Computed values

transition-state theory on optB88-vdW//r2SCAN+rVV10 predicts that the reaction N-H* + MoCl5 → N-MoCl4* + HCl on amorphous Si3N4 with 4.3 NH2 and 4.3 NH per nm² (1.16 nm² cell, gas at 10 Pa) (remark: r2SCAN+rVV10 missed its lab check on sticking probabilities; includes a surface proton's move; its edge-sharing tetrahedra may be unusually reactive; one patch of a glass that a learned potential made; the slab has a lower form) has an Arrhenius activation energy at 250 °C, relative to the adsorbed state of 1.40 eV and a log10 of the first-order rate constant for reaction of the adsorbed species, in s⁻¹, at 250 °C of -1.1.
transition-state theory on r2SCAN+rVV10 gives the reaction MoCl5 → MoCl4* + Cl* at a full inhibitor layer of acetic acid (bound by AcOH → C2H3O2* + ½ H2; 7.4 per nm²), less one molecule per cell, on bare (110) face of tungsten (1.48 nm² supercell, gas pressure 10 Pa) (remark: not checked against measurements; each molecule is taken to wait as the bound ion; the adsorbed precursor is ionized, so this holds only at about one per cell; the inhibitors move aside, over an unknown barrier; with estimated vibrations) an Arrhenius activation energy at 400 °C, relative to the adsorbed state of 1.06 eV, a log10 of the frequency factor for reaction of the adsorbed molecule in s⁻¹ at 400 °C of 11.4, a log10 of the first-order rate constant for reaction of the adsorbed species, in s⁻¹, at 400 °C of 3.5 and a log10(forward TOF / s⁻¹) at 400 °C, without the back reaction of 3.4.
transition-state theory on optB88-vdW//r2SCAN+rVV10 predicts that the reaction [C4H10O3Si]H* + HfCp(NMe2)3 → [C4H10O3Si]Hf(C5H5)(NMe2)2* + HNMe2 (HfCp(NMe2)3 = (cyclopentadienyl)tris(dimethylamido)hafnium) at a full inhibitor layer of butyltrihydroxysilane (bound by Si(nBu)(OH)3 + OH* → SiC4H11O3* + H2O; 4.2 per nm²) on a-HfO2 slab with 6.7 surface OH per nm² (1.19 nm² supercell, gas pressure 10 Pa) (remark: not checked against measurements; from a constrained structure, not a true saddle; one patch of a glass that a learned potential made; the reference layer relaxed to a lower form; with estimated vibrations) has an Arrhenius activation energy at 250 °C, relative to the adsorbed state of 0.62 eV, a log10 of the first-order rate constant for reaction of the adsorbed species, in s⁻¹, at 250 °C of 2.2 and a log10 of the reactive uptake coefficient at 250 °C of -7.4.
transition-state theory on HSE06-D3(BJ)//r2SCAN+rVV10 predicts that the reaction [C5H7O2]* + Mo(PhEt)2 → [C5H7O2]Mo(PhEt)* + PhEt (Mo(PhEt)2 = bis(ethylbenzene)molybdenum) at a full inhibitor layer of acetylacetone (enol) (bound by Hacac + OH* → C5H7O2* + H2O; 3.6 per nm²) on amorphous Al2O3 with 7.2 OH per nm² (1.11 nm² cell, gas at 10 Pa) (remark: not checked against measurements; crowded by its periodic images; from a constrained structure, not a true saddle; one patch of a glass that a learned potential made; the slab has a lower form; the top may be a constrained point on the way into the layer; the true top may be higher; with estimated vibrations) has an Arrhenius activation energy at 250 °C, relative to the adsorbed state of 2.75 eV and a log10 of the first-order rate constant for reaction of the adsorbed species, in s⁻¹, at 250 °C of -14.3.